First-principles data

Formula; Symmetry; Method; Result
CsNaF2; #63; r²SCAN; "density 3.90 g/cm³; energy above competing phases 62 meV/atom; cohesive energy 3.72 eV/atom"
EuIr2Si2; #139; r²SCAN; "density 11.52 g/cm³; energy above competing phases -132 meV/atom; cohesive energy 6.21 eV/atom; states at Fermi level 0.51 per eV per atom"